First-principles data

Task: estimate the r2SCAN meta-GGA result for an O atom (bonded to 1 Ga and 2 Zn; to 1 In, 1 Ga and 1 Zn without the defect; 2.18 Å from the defect) at an O vacancy (charge +2; the missing O was bonded to 1 In, 1 Ga and 1 Zn; nearest metals Zn at 2.3 Å, In at 2.6 Å, Ga at 2.7 Å, Zn at 3.2 Å and In at 3.4 Å) in am-InGaZnO₄ (remark: such values missed their lab check; a learned potential made the glass).
Answer: quadrupole coupling C_Q of ¹⁷O 4.57 MHz and field-gradient asymmetry η 0.61